| crystal | system | theory | remark | C$_{Q}$(⁶⁹Ga) [MHz] |
|---|---|---|---|---|
| α-gallium mononitride | Mn on the Ga site adjacent to a N vacancy defect, charge +3, spin 2, about Cs symmetry, nucleus: Ga with 4 N at 1.92 to 1.99 Å, 3.13 Å from the atom with the most spin, mean of 2 alike | r²SCAN on HSE06 geometries | the sign means little, as η is near 1 | 15.4 |